Computed values

* WReS2Se2 (space group P-6m2), +2.25% biaxial strain in the (0001) plane: rev-vdW-DF2 atomic volume 19.3 Å3/atom
* PbSrHf2O6 (space group Fm-3m): DFT (PBEsol) (remark: doubtful) harmonic mean of the directional hole effective masses 1.450 mₑ
* Zn$_3$SeTe$_2$ (space group P3m1): hybrid DFT (HSE06) calculated E$_g$^dir 1.629 eV
* NbW$_2$CN$_2$ (space group C2): DFT (PBEsol) atomic volume 10.3 Å3/atom